Relaxed structures from a DFT study of a Si vacancy near the interface of nitrided SiO2 on the polar faces of 4H-SiC

They can include metastable forms and reference structures, such as a clean host or a free molecule. Learned potentials proposed many of the starting structures, and made any amorphous part.

A periodic cell (C166H6N26O124Si243, charge -2, net moment 2 μB), relaxed in HSE06:
565
Lattice="10.6704 11.089 0 -11.524 11.089 0 -0.4669 -0.38 26.8402" pbc="T T T"
C -3.534 11.783 0.568
C 7.566 11.786 0.551
C 3.291 7.288 0.714
C 0.208 7.942 0.705
C -9.489 13.15 0.732
C 1.609 13.142 0.737
C 2.867 18.38 0.719
C -0.222 19.027 0.65
C -0.963 2.946 0.808
C -4.761 6.517 0.775
C -1.392 14.022 0.826
C -5.187 17.603 0.773
C 1.216 5.057 0.891
N -2.722 8.784 0.918
N 8.37 8.775 0.885
N -5.689 9.561 0.902
N 5.391 9.557 0.865
N -0.552 10.965 0.926
N 10.556 10.975 0.895
C 0.79 16.141 0.887
N -1.846 5.824 1.032
N -8.645 10.246 0.967
N 2.447 10.243 0.967
N -6.516 12.462 0.954
N 4.585 12.46 0.952
N -4.427 14.693 0.998
N 6.674 14.693 0.997
N -7.327 15.371 1.001
N 3.773 15.367 1
N -2.276 16.908 1.028
Si -6.071 7.851 1.327
Si 5.03 7.855 1.316
Si -1.05 9.284 1.324
Si -3.995 10.002 1.288
Si 7.119 9.992 1.264
Si -1.792 12.22 1.337
Si 9.316 12.201 1.322
Si -1.466 20.365 1.343
Si -3.048 7.072 1.431
Si 1.996 8.546 1.358
Si 4.146 10.749 1.392
Si -6.966 10.752 1.396
Si -9.958 11.405 1.385
Si 1.154 11.406 1.388
Si -4.844 12.991 1.378
Si 6.266 12.981 1.379
Si -7.765 13.675 1.393
Si 3.342 13.672 1.393
Si -3.473 18.177 1.425
Si 1.548 19.633 1.365
Si 0.764 3.326 1.453
Si -2.316 4.128 1.462
Si 2.947 5.514 1.451
Si -0.159 6.245 1.494
Si 0.343 14.419 1.452
Si -2.745 15.231 1.46
Si -5.678 15.867 1.463
Si 5.421 15.86 1.462
Si 2.519 16.603 1.451
Si -0.586 17.352 1.49
C 6.956 9.987 3.124
C -1.272 20.211 3.118
C -1.375 1.313 3.161
C -6.086 7.77 3.23
C 4.994 7.765 3.224
C -0.969 9.235 3.232
C -3.965 10.029 3.21
C -1.841 12.219 3.236
C 0.756 3.332 3.316
C -2.271 4.098 3.325
C 2.886 5.561 3.316
C -0.117 6.284 3.341
C -3.114 7.059 3.302
C 1.995 8.493 3.251
C -6.949 10.73 3.277
C 4.13 10.737 3.275
C -9.941 11.462 3.265
C 1.148 11.462 3.272
C -4.811 12.943 3.265
C 6.282 12.948 3.265
C -7.807 13.676 3.283
C 3.287 13.677 3.283
C 0.324 14.407 3.314
C -2.69 15.171 3.321
C -5.663 15.915 3.325
C 5.432 15.918 3.325
C 2.461 16.647 3.315
C -0.538 17.345 3.338
C -3.538 18.144 3.292
C 1.608 19.578 3.256
Si 0.295 1.578 3.907
Si 2.455 3.826 3.929
Si -0.549 4.55 3.938
Si -3.539 5.331 3.94
Si 4.587 6.064 3.921
Si 1.595 6.782 3.924
Si -1.404 7.534 3.922
Si -4.392 8.297 3.881
Si 6.727 8.308 3.881
Si -7.38 8.998 3.884
Si 3.719 9.005 3.881
Si 0.726 9.734 3.89
Si -2.258 10.485 3.863
Si -5.249 11.229 3.896
Si 5.858 11.234 3.905
Si -8.246 11.949 3.906
Si 2.858 11.956 3.91
Si -0.126 12.688 3.901
Si -3.116 13.443 3.906
Si 7.977 13.431 3.917
Si -6.096 14.179 3.914
Si 5.004 14.176 3.916
Si 2.029 14.916 3.928
Si -0.969 15.645 3.934
Si -3.957 16.429 3.934
Si 4.158 17.15 3.922
Si 1.162 17.879 3.915
Si -1.813 18.673 3.883
Si 0.256 20.806 3.853
C 0.297 1.607 5.794
C 2.447 3.834 5.812
C -0.548 4.568 5.818
C -3.54 5.328 5.82
C 4.58 6.064 5.808
C 1.588 6.79 5.813
C -1.409 7.536 5.808
C -4.4 8.284 5.787
C 6.694 8.286 5.784
C -7.384 9.004 5.791
C 3.71 9.004 5.788
C 0.727 9.734 5.787
C -2.26 10.479 5.768
C -5.247 11.227 5.797
C 5.842 11.229 5.798
C -8.235 11.961 5.8
C 2.86 11.962 5.803
C -0.128 12.694 5.792
C -3.112 13.439 5.798
C 7.982 13.446 5.802
C -6.091 14.183 5.802
C 5.004 14.183 5.804
C 2.02 14.923 5.811
C -0.974 15.656 5.815
C -3.965 16.416 5.814
C 4.154 17.153 5.809
C 1.162 17.879 5.808
C -1.834 18.633 5.786
C 0.294 20.823 5.768
C 8.816 10.493 5.883
Si 0.732 3.323 6.412
Si -2.265 4.077 6.412
Si 2.879 5.561 6.42
Si -0.127 6.299 6.416
Si -3.119 7.049 6.426
Si -6.105 7.786 6.424
Si 5.005 7.789 6.421
Si 2.012 8.512 6.428
Si -0.979 9.256 6.417
Si -3.969 9.999 6.413
Si 7.167 10.015 6.396
Si -6.96 10.728 6.417
Si 4.148 10.729 6.418
Si -9.956 11.448 6.39
Si 1.155 11.459 6.404
Si -1.835 12.199 6.399
Si 9.246 12.157 6.384
Si -4.818 12.95 6.421
Si 6.285 12.943 6.421
Si -7.799 13.685 6.414
Si 3.302 13.689 6.416
Si 0.307 14.427 6.412
Si -2.69 15.178 6.408
Si -5.668 15.916 6.423
Si 5.425 15.912 6.427
Si 2.445 16.656 6.417
Si -0.563 17.408 6.4
Si -3.535 18.155 6.407
Si 1.565 19.61 6.414
Si -1.446 20.384 6.374
C -1.404 1.125 8.294
C 0.737 3.34 8.3
C -2.27 4.094 8.289
C -5.249 4.822 8.319
C 2.878 5.564 8.301
C -0.133 6.31 8.295
C -3.116 7.047 8.321
C -6.104 7.778 8.318
C 4.99 7.778 8.318
C -9.092 8.511 8.323
C 2.005 8.512 8.329
C -0.979 9.261 8.313
C -3.971 9.996 8.309
C 7.105 9.992 8.323
C -6.958 10.728 8.317
C 4.135 10.727 8.32
C -9.941 11.453 8.28
C 1.155 11.454 8.286
C -1.835 12.194 8.28
C -4.819 12.953 8.313
C 6.279 12.952 8.315
C -7.791 13.693 8.296
C 3.306 13.693 8.297
C 0.31 14.426 8.297
C -2.697 15.18 8.284
C -5.676 15.912 8.316
C 2.452 16.652 8.299
C -0.56 17.4 8.287
C -3.542 18.138 8.312
C -1.398 20.344 8.313
Si -1.005 2.838 8.871
Si -3.965 3.591 8.935
Si 1.165 5.095 8.889
Si -1.83 5.804 8.933
Si -4.826 6.547 8.944
Si -2.686 8.774 8.94
Si 8.414 8.784 8.927
Si -5.68 9.496 8.945
Si -8.674 10.235 8.948
Si -11.65 10.982 8.922
Si -0.544 10.985 8.934
Si -3.539 11.72 8.933
Si 7.566 11.713 8.927
Si -6.529 12.456 8.937
Si 4.573 12.454 8.938
Si -9.493 13.164 8.882
Si 1.609 13.168 8.886
Si -1.432 13.93 8.863
Si -4.393 14.685 8.933
Si -7.379 15.417 8.946
Si 3.717 15.417 8.947
Si 0.734 16.19 8.884
Si -2.256 16.902 8.924
Si -5.248 17.642 8.938
Si -0.141 19.117 8.945
Si -7.813 7.283 8.952
Si 3.291 7.28 8.956
Si 0.293 8.022 8.951
Si 5.421 9.496 8.952
Si 2.431 10.236 8.954
C -1.012 2.844 10.724
C -9.479 13.158 10.747
C 1.619 13.157 10.748
C -1.44 13.926 10.713
C 0.739 16.198 10.748
C -3.959 3.6 10.834
C 1.166 5.111 10.753
C -1.826 5.805 10.838
C -4.822 6.546 10.842
C -2.684 8.782 10.835
C -5.684 9.485 10.848
C -11.633 10.995 10.84
C -0.537 10.994 10.841
C -3.537 11.725 10.832
C 7.56 11.725 10.835
C -6.532 12.457 10.835
C 4.565 12.455 10.837
C -4.386 14.689 10.83
C -2.252 16.892 10.832
C -5.249 17.636 10.84
C -3.111 19.871 10.833
C -7.817 7.271 10.863
C 3.278 7.271 10.866
C 0.278 8.02 10.863
C 5.406 9.483 10.857
C -8.675 10.23 10.865
C 2.42 10.23 10.869
C -7.377 15.419 10.858
C 3.72 15.419 10.858
C -0.146 19.105 10.863
Si 0.732 3.337 11.139
Si 0.305 14.426 11.136
Si -1.389 1.147 11.428
Si -2.231 4.067 11.436
Si -3.107 7.05 11.432
Si -3.98 10.002 11.449
Si 7.118 10.001 11.445
Si -1.816 12.236 11.431
Si -4.826 12.965 11.434
Si 6.274 12.962 11.435
Si -2.659 15.157 11.429
Si -3.533 18.142 11.427
Si -5.232 4.823 11.475
Si 2.844 5.543 11.487
Si -0.121 6.278 11.485
Si -6.113 7.752 11.488
Si 4.984 7.753 11.491
Si -9.115 8.496 11.48
Si 1.984 8.496 11.484
Si -0.98 9.283 11.472
Si -6.961 10.728 11.455
Si 4.138 10.727 11.46
Si -9.938 11.485 11.494
Si 1.162 11.486 11.498
Si -7.822 13.691 11.456
Si 3.278 13.69 11.457
Si -5.659 15.915 11.473
Si 2.417 16.632 11.484
Si -0.548 17.369 11.48
Si -1.407 20.372 11.464
C 0.736 3.332 12.865
C 0.306 14.42 12.861
C -1.371 1.175 13.333
C -3.099 7.062 13.299
C -3.99 10.013 13.338
C 7.107 10.012 13.337
C -6.963 10.714 13.349
C -1.798 12.264 13.332
C -4.842 12.977 13.306
C 6.255 12.977 13.308
C -3.526 18.151 13.296
C -2.195 4.053 13.357
C -5.192 4.835 13.393
C 2.823 5.504 13.429
C -0.129 6.254 13.443
C -6.131 7.723 13.414
C 4.966 7.722 13.417
C -9.131 8.487 13.37
C 1.965 8.486 13.373
C -0.987 9.316 13.384
C 4.133 10.715 13.354
C -7.837 13.704 13.368
C 3.259 13.705 13.369
C -2.622 15.142 13.351
C -5.619 15.923 13.392
C 2.396 16.593 13.426
C -0.557 17.342 13.439
C -1.413 20.405 13.381
C -9.934 11.509 13.489
C 1.162 11.51 13.491
Si 0.356 1.842 13.884
Si -2.691 2.36 13.919
Si 2.21 3.738 13.88
Si -0.374 4.383 13.89
Si -3.432 5.335 13.918
Si -7.416 8.985 13.922
Si 3.682 8.985 13.925
Si -2.297 10.559 13.938
Si 8.801 10.558 13.935
Si -5.272 11.254 13.937
Si 5.826 11.253 13.937
Si -0.071 12.933 13.884
Si -3.119 13.451 13.916
Si 1.782 14.828 13.876
Si -0.802 15.474 13.886
Si -3.859 16.425 13.914
Si -1.847 18.676 13.946
Si -1.42 7.586 13.95
Si -4.4 8.267 13.962
Si 6.699 8.267 13.961
Si -8.192 11.981 13.997
Si 2.906 11.982 14.001
Si -6.105 14.22 13.982
Si 4.994 14.219 13.984
Si -6.548 5.963 14.05
Si 4.551 5.963 14.051
Si 1.565 6.734 14.079
Si -10.382 9.747 14.058
Si 0.716 9.747 14.061
Si 1.137 17.824 14.074
C 0.733 3.302 15.178
C 0.304 14.392 15.174
H -4.384 8.264 15.443
H 6.715 8.26 15.443
O -3.138 5.462 15.534
O -7.613 8.943 15.547
O 3.483 8.943 15.549
O -3.562 16.548 15.529
O -2.711 2.193 15.56
O -2.551 10.745 15.574
O 8.547 10.742 15.573
O -7.885 12.063 15.623
O 3.211 12.066 15.626
O -3.138 13.285 15.557
O 4.547 5.675 15.694
N -1.589 7.783 15.666
N -5.227 11.506 15.682
N 5.87 11.505 15.683
N -6.152 14.196 15.747
N 4.946 14.198 15.749
O 4.121 16.765 15.694
N -2.015 18.871 15.662
N 0.734 9.433 15.81
N 0.308 20.522 15.807
N 1.628 6.802 15.863
N 1.202 17.89 15.856
Si 7.491 11.846 16.18
Si -3.606 11.851 16.179
H 0.716 3.274 16.265
Si -8.971 8.443 16.276
Si 2.126 8.445 16.281
Si -6.47 12.559 16.281
Si 4.628 12.56 16.283
H 0.287 14.364 16.262
Si -2.105 6.328 16.424
Si -2.532 17.417 16.419
O -0.737 5.453 16.702
Si -0.617 8.781 16.691
Si -6.51 15.585 16.727
Si 4.588 15.587 16.728
O -1.164 16.54 16.697
Si -1.043 19.869 16.687
Si 0.609 6.267 17.177
Si 0.182 17.355 17.169
O -4.972 5.18 17.707
O -2.871 6.774 17.746
O 0.027 7.692 17.721
O -5.397 16.265 17.703
O -3.3 17.866 17.74
O -0.399 18.778 17.716
O -8.52 8.443 17.806
O 2.574 8.451 17.812
O -1.314 9.703 17.824
O -3.613 11.964 17.76
O 7.485 11.953 17.76
O -7.593 15.021 17.84
O 3.505 15.023 17.841
O -1.737 20.791 17.822
O -6.622 12.607 17.898
O 4.476 12.608 17.901
Si -4.215 6.349 18.519
Si -4.639 17.432 18.516
O 1.154 5.668 18.608
O 0.731 16.752 18.596
O -5.131 7.674 18.692
O 5.968 7.665 18.703
Si -7.524 13.673 18.75
O 0.281 0.665 18.827
O -0.141 11.752 18.824
Si 3.574 13.675 18.751
O -9.008 13.078 18.956
O 2.09 13.081 18.958
Si -1.079 10.482 19.213
Si -1.505 21.568 19.213
Si -8.635 8.86 19.343
O -5.065 10.338 19.304
O 6.032 10.33 19.309
Si -3.901 11.472 19.259
Si 7.197 11.463 19.259
Si 2.464 8.864 19.351
O -9.028 10.427 19.377
O 2.075 10.431 19.392
Si -9.803 11.836 19.568
Si 1.295 11.839 19.571
Si -5.563 8.841 19.73
Si 5.537 8.833 19.74
O -2.522 10.843 19.767
O 8.575 10.834 19.768
O -3.652 5.811 19.926
O -4.068 16.88 19.914
Si 0.68 6.384 20.027
O -7.152 8.779 19.965
O 3.946 8.772 19.972
Si 0.263 17.463 20.018
O -0.955 6.21 20.122
O 1.426 7.846 20.081
O -4.11 12.813 20.13
O 6.987 12.809 20.123
O -1.372 17.286 20.124
O 1.002 18.928 20.075
O -6.904 13.866 20.22
O 4.192 13.87 20.221
O -0.376 9.837 20.562
O -0.799 20.922 20.56
Si -2.291 5.506 20.748
Si -2.713 16.592 20.75
O -2.173 3.878 20.837
O -2.597 14.964 20.86
O -4.888 8.464 21.137
O 6.211 8.461 21.149
O -10.106 11.97 21.165
O 0.982 11.978 21.166
Si -3.179 2.696 21.323
Si -3.612 13.786 21.335
O 1.189 5.679 21.397
O 0.789 16.75 21.377
Si -6.4 13.696 21.743
Si 4.706 13.689 21.74
Si -10.885 10.695 21.831
Si 0.208 10.7 21.832
O -4.982 14.47 21.881
O 6.122 14.467 21.875
O -2.527 6.096 22.222
O -3.471 10.4 22.154
O 7.624 10.406 22.154
O -6.075 12.165 22.175
O 5.03 12.155 22.161
O -2.968 17.207 22.208
O -2.455 1.828 22.48
Si -4.481 9.199 22.499
Si 6.62 9.202 22.508
O -2.896 12.912 22.496
O -7.539 14.206 22.747
O -0.57 0.066 22.768
O -9.833 9.933 22.796
O 1.264 9.939 22.794
O -1 11.157 22.774
O 3.576 14.189 22.759
Si 1.294 5.786 23.005
Si -2.559 11.411 23.009
Si 8.542 11.417 23.004
Si 0.865 16.849 22.987
O -5.757 9.817 23.259
O 5.342 9.817 23.267
O -3.757 8.134 23.421
O 7.349 8.144 23.436
O 1.842 4.37 23.52
Si -3.359 6.587 23.497
O 2.339 6.923 23.461
Si 4.874 11.33 23.549
O 1.432 15.442 23.504
Si -3.785 17.682 23.498
O 1.879 18.003 23.469
Si -6.23 11.325 23.552
O -4.682 5.682 23.696
O -5.116 16.783 23.689
O -0.542 17.14 23.703
O -0.09 6.121 23.753
O -7.79 11.3 23.872
O 3.311 11.309 23.864
Si 3.185 3.661 24.034
Si 2.769 14.74 24.037
Si -9.059 10.364 24.164
Si 2.046 10.368 24.158
O -6.519 7.305 24.621
O -2.916 11.086 24.567
O 8.185 11.102 24.561
O 4.588 7.313 24.661
O 4.199 4.681 24.765
Si -5.806 5.863 24.834
Si 5.295 5.863 24.839
O -2.444 6.548 24.805
Si -8.109 7.519 24.795
Si 2.998 7.527 24.8
O -5.377 11.95 24.796
O 5.725 11.967 24.784
O 3.78 15.761 24.773
O -2.864 17.613 24.797
O -8.531 9.054 24.917
O 2.572 9.06 24.914
Si -0.964 6.052 25.118
O -10.006 11.236 25.123
O 1.098 11.229 25.128
O -8.878 13.629 25.063
O 2.219 13.627 25.07
Si -1.381 17.109 25.093
O -0.04 2.175 25.223
O -0.472 13.239 25.238
O -2.807 2.36 25.351
O -3.238 13.429 25.367
O -1.118 4.474 25.47
Si -3.917 11.939 25.538
Si 7.185 11.954 25.533
O -1.55 15.535 25.47
Si 1.43 1.66 25.703
Si 1.007 12.742 25.706
Si -1.353 2.915 25.844
Si -1.783 13.985 25.853
O 2.557 6.724 26.142
O -0.292 7.142 26.147
O 2.167 17.801 26.145
O -0.656 18.171 26.097
O -5.008 5.903 26.226
O -5.43 16.966 26.227
H 0.786 4.682 26.642
H 0.367 15.763 26.638
